{"compound": "GeSi10C", "space_group": "P3m1", "method": "GFN1-xTB (tight binding)", "remark": "without LO-TO splitting", "highest-frequency Γ mode without LO–TO splitting [1/cm]": 642}
{"compound": "SrCF", "space_group": "C2/m", "method": "LDA", "average volume per atom [Å3/atom]": 17}
{"compound": "MgCdSn2Sb4", "space_group": "I-4", "method": "LDA", "ΔH_f [eV/atom]": 0.0}
{"compound": "SbNO", "space_group": "P32", "method": "DD-RSH-CAM", "computed lowest direct bandgap [eV]": 3.134}